First-principles data

Compound; Space group; Case; Theory; Result
LiSrLa3ZnSb2O12 (11-1) surface; Pc, no. 7; -; DFT-r2SCAN; surface energy 1.05 J/m2
ThMo6Se6S2; R-3; -; a fit to the RPA's screening (on r²SCAN's bands); inverse range of the screening 1.37 Å⁻¹
Zr4Ge3Si4P (001) surface; Amm2, no. 38; slab: large; learned potential, on a structure that it relaxed and DFT didn't; "adsorption energy of H by a learned potential, on a structure that it relaxed and DFT didn't -0.47 eV; adsorption energy of S by a learned potential, on a structure that it relaxed and DFT didn't -1.38 eV; adsorption energy of H less that of S by a learned potential, on a structure that it relaxed and DFT didn't 0.91 eV"
LiCuCdSiSe4; I-4, no. 82; -; r²SCAN+rVV10; "density 4.82 g/cm³; energy above competing phases 7 meV/atom; cohesive energy 3.54 eV/atom"